DFT results

trigonal Fe2Co (P-3m1, trigonal) (-3% biaxial strain in the (0001) plane) was studied in r²SCAN, where its strain normal to the (0001) plane equals 1.935 %.
rhombohedral SiGe (R-3m, rhombohedral) (+1.5% biaxial strain in the (0001) plane) was studied in r²SCAN, where its strain normal to the (0001) plane equals -0.519 %.
Within r²SCAN+D3(BJ), trigonal Pt3TeSSe4 (P3m1, trigonal) (+1% biaxial strain in the (0001) plane) is found to have a strain normal to the (0001) plane of -2.217 %.
rhombohedral PtSe (R3m, rhombohedral) (+3% biaxial strain in the (0001) plane) was studied in r²SCAN, where its strain normal to the (0001) plane equals -2.990 %.